* complex of one oxygen vacancy and 2 hydrogen atoms near the a-HfO2/a-InGaZn4O7 interface, in the amorphous InGaZn4O7, 0.9 Å away from interface 2: DFT (r2SCAN) (remark: one site in one model; a metastable level in HSE06; the glass itself may hold the carrier; the passivant doesn't stay bonded at the defect; the defect moves or rebonds away from this site; a nearby site is lower; a lower state of another sort isn't counted; its depth differs with its charge; the same calculation in HSE06 missed its lab check) +4/+3 CTL referenced to the VBM of amorphous InGaZn4O7 0.51 eV
* an O vacancy near the interface of amorphous Al2O3 on amorphous InGaZn4O7, 1.9 Å into the amorphous Al2O3 from interface 1: TASK (remark: one site in one model; one charge is only metastable; a lower structure may be missing; the same calculation in HSE06 missed its lab check) +2/0 CTL referenced to the VBM of amorphous InGaZn4O7 3.38 eV